crystal & symmetry & case & theory & remark & result & expt. \\
\hline
TiNbSi4 & Amm2 & - & PET-OMAD-S (machine-learned potential) & - & formation energy -0.61 eV/atom & - \\
Lu6AlGaO12 & R-3 & - & PBEsol & - & V/N 12.5 Å³/atom & - \\
HfZrN2 & P4/mmm & - & r2SCAN & - & density of states N(E) averaged over approximately EF ± 0.4 eV 0.307 states/eV per atom; G_VRH 164.3 GPa; VRH-averaged elastic modulus E 410.5 GPa; mixing enthalpy with respect to Fm-3m HfN and Fm-3m ZrN 1.647 meV/atom; polycrystalline Poisson's ratio ν (Hill average) 0.249; vL (polycrystal) 6.859 km s⁻¹ & - \\
BaPd2As2 & P2/m & neutral vacant palladium site, cell size N_atoms = 30 & PBE & - & density of states N(E) averaged over approximately EF ± 0.4 eV 0.426 states/eV per atom & - \\
PtAuSn8 & C222 & (100) face, 12.9 Å thick film & WC & doubtful: the cells may differ in a second way, such as a distortion that only some of them made, so their differences needn't come from the stated change & work function 4.13 eV & - \\
CuAlCl4 & P-42c & tin substitutional on aluminum, 1 out of 4 & PBEsol & - & M_tot per cell 0.938 μ_B; maximum local spin moment 0.141 μ_B & - \\
scheelite CaWO4 & - & molybdenum substitutional on tungsten, 1 out of 4 & RPBE & doubtful: it includes the strain energy of another functional's geometry & substitution energy E_sub 0.63 eV & - \\
Co2Ni2Si7Ge & Fmm2 & neutral boron at an interstitial site, 24-site supercell, all Δμ = 0 relative to the elemental phases & PBEsol & doubtful: it includes the strain energy of another functional's geometry & formation energy E_f 2.97 eV & - \\
WMoB4 & R3m & neutral vacant boron site (site 3 of 4), cell size N_atoms = 24 & LDA & - & density of states N(E) averaged over approximately EF ± 0.4 eV 0.282 states/eV per atom & - \\
Pt4GeSi & C2/m & (100) surface, 13.3 Å film & LDA & doubtful: it includes the strain energy of another functional's geometry & γ_surf 1.46 J m⁻² & - \\
In2CTe & R3m & - & PET-OMat-S (machine-learned potential) & - & V/N 25.6 Å³/atom & - \\
Ga7AlAs8 & Pm & neutral vacant arsenic site (site 5 of 6), cell size N_atoms = 32 & PBEsol & doubtful & M_tot per cell 0.187 μ_B; maximum local spin moment 0.017 μ_B & - \\
BiCl & C2/m & neutral vacant bismuth site (5-fold site), supercell size: 24 atoms, chemical potential limit: Cl-rich & r²SCAN+D3(BJ) & doubtful & formation energy E_f 0.05 eV & - \\
MoPt2 & Immm & (001) surface, 4.2 Å film & PBE & - & mean nearest-neighbor separation 2.773 Å; geometric slab thickness excluding atomic radii 2.770 Å; shortest nearest-neighbor distance 2.770 Å & - \\
HgIn & R-3m & (11-20) face, 5.6 Å thick film & PET-OMat-S (machine-learned potential) & - & γ_surf 0.30 J m⁻² & - \\
Si5PC2 & Cm & close pair & LDA & - & density of states N(E) averaged over approximately EF ± 0.4 eV 0.193 states/eV per atom; pair interaction energy E_int (negative values indicate attraction) -0.937 eV & - \\
fcc Ru & - & neutral boron at an interstitial site, 36-site supercell, all Δμ = 0 relative to the elemental phases & PET-OMAD-S (machine-learned potential) & - & formation energy E_f -0.08 eV & - \\
tetragonal CsAuCl3 perovskite & I4/mmm & neutral vacant cesium site, cell size N_atoms = 30 & r2SCAN & doubtful & calculated largest eigenvalue gap in the neighborhood of the Fermi level 1.584 eV & - \\
In2O3 & C2/m & (100) surface, 5.8 Å film & PBEsol & - & ionization energy 6.39 eV & In2O3 (Ia-3): ionisation energy 8.15 eV \\
Mo2S3Se & Pm & - & PBE+D3(BJ) & - & length of lattice vector a 7.098 Å; unit-cell parameter b 3.185 Å; lattice parameter c 9.614 Å; ρ 5.681 g cm⁻³; mean nearest-neighbor separation 2.417 Å; β (conventional cell) 99.08 deg & - \\
HfTaC2 & P4/mmm & nitrogen substitutional on carbon (next to 2 Hf and 4 Ta), 12.5% N doping & PBEsol & - & density of states N(E) averaged over approximately EF ± 0.4 eV 0.259 states/eV per atom & - \\
Zr4PtZn & C2/m & (100) face, 5.4 Å thick film & LDA & - & work function 3.19 eV & - \\
wurtzite HgTe & P63mc & (10-10) surface, 16.0 Å film & HSE03 & - & E_vac − E_CBM 4.50 eV & HgTe (F-43m): electron affinity 5.5 eV \\
Ni2AuCuSn4 & P2/m & Ga substituting for Ni (next to 2 Cu and 6 Sn), 1 in 8 & PBE & - & density of states N(E) averaged over approximately EF ± 0.4 eV 0.405 states/eV per atom & - \\
w-AlN & - & (10-10) face, 13.5 Å thick film & PBE+D3 & doubtful: it includes the strain energy of another functional's geometry & γ_surf 2.48 J m⁻² & - \\
Ga5AsSb4 & Cm & - & PET-OMat-S (machine-learned potential) & without LO-TO splitting & highest Γ-point phonon frequency 231 cm⁻¹ & - \\
Ag2In3 & P-3m1 & (0001) face, 11.7 Å thick film & r²SCAN+D4 & doubtful: it includes the strain energy of another functional's geometry & γ_surf 0.63 J m⁻² & - \\
W2MoS6 & Cm & two-dimensional crystal, number of layers: 1 & WC & - & E_vac − E_CBM 4.07 eV & - \\
Tl6Al5GaS3Se9 & P31m & - & r²SCAN+D3(BJ) & - & formation energy -0.51 eV/atom & - \\
HfSSe & R3m & sheet, 4 layers & PBE+D3(BJ) & - & mean nearest-neighbor separation 2.598 Å; out-of-plane distance between the outermost atoms 21.88 Å; average layer spacing d_avg 6.209 Å & - \\
SnGe3 & P-4m2 & - & PBE & - & ρ 5.196 g cm⁻³; mean nearest-neighbor separation 2.566 Å; length of lattice vector a 4.231 Å; lattice parameter c 6.009 Å; average distance from Ge to its 4 nearest neighbors 2.576 Å; average distance from Sn to its 4 nearest neighbors 2.656 Å & - \\
ilmenite NiTiO3 & R-3 & Al substituting for Ni, 1 in 8 & r2SCAN & - & substitution energy E_sub -3.60 eV & - \\